{"compound": "pristine NiAl(110)", "system": "ordered monolayer of the carboxylic acid C7H5F9O2 (R-COOH → RCOO* + ½ H2, R = 1H,1H,2H,2H-perfluorohexyl), 2-molecule cell, 2.47 molecules/nm²", "method": "optB88-vdW on rev-vdW-DF2 geometries", "remark": "this kind of calculation missed its lab check; such changes were mostly too negative; noisy by about 0.05 eV", "change in work function on coating [eV]": -0.93}
{"compound": "clean wurtzite ZnO(10-10) slab", "system": "ordered monolayer of C6H6O (R-OH → RO* + H*, R = phenyl, H* on a surface anion), 1-molecule cell, 2.98 molecules/nm²", "method": "optB88-vdW on rev-vdW-DF2 geometries", "remark": "this kind of calculation missed its lab check; such changes were mostly too negative", "change in work function on coating (the step in the vacuum level, with no band bending) [eV]": -0.64}